Simulation summary

[rev-vdW-DF2] solid Er(iPr-guan)3, molecular crystal, sp. gr. P-1, Z(primitive) = 2: mean r(Er–N) = 2.357 angstrom, shortest H···H contact between neighboring molecules = 2.19 angstrom, shortest intermolecular d(C···H) = 2.77 angstrom, shortest C···C contact between neighboring molecules = 3.50 angstrom